First-principles data

We ran PBEsol+DMFT on PtRu [No. 123] (lattice parameters set to CoPt values) and found that its calculated band gap is 0.00 eV. When CaLaIn4 [Imm2] (-3% uniaxial strain along [100]) is calculated with GGA-PBEsol, the atomic volume is 26.7 Å³/atom.